Calculated properties

α-cristobalite SiO2(101) with 4.9 single silanols per nm², after replacing 1.2 OH per nm² by F, 1.63 nm² cell by r²SCAN+rVV10 -> mean net atomic charge (Bader) before modification, surface Si that gains 1 added F neighbors 3.35 e, post-modification mean Bader charge of surface Si bound to 1 added F 3.37 e, initial mean bond distance to back-bonded O neighbours, intact bonds, for surface Si that takes up 1 added F 1.618 Å, mean Si–O back-bond length after modification, intact back bonds of surface Si bonded to 1 added F 1.609 Å